Computed values

[PBEsol+U] CaCoRuO₆ [P312]: maximum longitudinal piezoelectric stress coefficient = 0.51 C/m², maximum longitudinal piezoelectric strain coefficient = 6.1 pC/N, maximum shear piezoelectric charge constant = 14.1 pC/N, magnitude of dh = 0.0 pC/N, longitudinal g_max = 26.7 mV m/N, max. coupling kt² = 0.5 %
[r²SCAN+rVV10 and r²SCAN] 6H-CdI₂ [P3m1]: maximum longitudinal piezoelectric stress coefficient = 0.02 C/m², maximum longitudinal piezoelectric strain coefficient = 1.5 pC/N, maximum shear piezoelectric charge constant = 3.9 pC/N, magnitude of dh = 0.2 pC/N, longitudinal g_max = 19.1 mV m/N, max. coupling kt² = 0.0 %
[r²SCAN] La₂Ag₂O₂TeSe [P4mm]: maximum longitudinal piezoelectric stress coefficient = 0.10 C/m², maximum longitudinal piezoelectric strain coefficient = 1.6 pC/N, maximum shear piezoelectric charge constant = 2.6 pC/N, magnitude of dh = 0.8 pC/N, longitudinal g_max = 10.6 mV m/N, max. coupling kt² = 0.1 %
[r²SCAN+U and HSE06] LaCrSbO₆ [Cc]: maximum longitudinal piezoelectric stress coefficient = 0.72 C/m², maximum longitudinal piezoelectric strain coefficient = 5.9 pC/N, maximum shear piezoelectric charge constant = 8.0 pC/N, magnitude of dh = 3.3 pC/N, longitudinal g_max = 36.0 mV m/N, max. coupling kt² = 1.5 %
[r²SCAN+U and HSE06] Co₂VO₃(PO₄) [Cm]: maximum longitudinal piezoelectric stress coefficient = 2.14 C/m², maximum longitudinal piezoelectric strain coefficient = 20.6 pC/N, maximum shear piezoelectric charge constant = 25.2 pC/N, magnitude of dh = 6.9 pC/N, longitudinal g_max = 110 mV m/N, max. coupling kt² = 15.9 %
[r²SCAN] SrCaLaSbO₆ [Pc]: maximum longitudinal piezoelectric stress coefficient = 0.39 C/m², maximum longitudinal piezoelectric strain coefficient = 3.2 pC/N, maximum shear piezoelectric charge constant = 5.3 pC/N, magnitude of dh = 1.1 pC/N, longitudinal g_max = 20.4 mV m/N, max. coupling kt² = 0.5 %
[r²SCAN+U and HSE06] BaMnIrO₆ [P312]: maximum longitudinal piezoelectric stress coefficient = 0.06 C/m², maximum longitudinal piezoelectric strain coefficient = 0.2 pC/N, maximum shear piezoelectric charge constant = 5.0 pC/N, magnitude of dh = 0.0 pC/N, longitudinal g_max = 1.5 mV m/N, max. coupling kt² = 0.0 %
[r²SCAN] stannite Cu₂HgGeS₄ [I4̄2m]: maximum longitudinal piezoelectric stress coefficient = 0.43 C/m², maximum longitudinal piezoelectric strain coefficient = 5.5 pC/N, maximum shear piezoelectric charge constant = 12.9 pC/N, magnitude of dh = 0.0 pC/N, longitudinal g_max = 39.4 mV m/N, max. coupling kt² = 1.0 %